hydroxylated monoclinic HfO₂(-111) surface (terminal OH 2.3 nm⁻², bridging OH 2.3 nm⁻²) after adding HF at 0.8 nm⁻², recoil ejection of F from the surface, T = 0 K, cell area A = 1.31 nm², E_recoil = 8.036 eV, outward and ⊥ surface, F bound to 1 surface Hf, height −0.16 Å relative to the topmost atom, single trajectory; r2SCAN molecular dynamics; F height change z(6.12 fs) − z(0): 0.54 angstrom; F height change z(12.89 fs) − z(0): 1.07 angstrom; F height change z(19.12 fs) − z(0): 1.52 angstrom; F height change z(27.3 fs) − z(0): 2.05 angstrom; F height change z(36.16 fs) − z(0): 2.59 angstrom; F height change z(43.66 fs) − z(0): 3.01 angstrom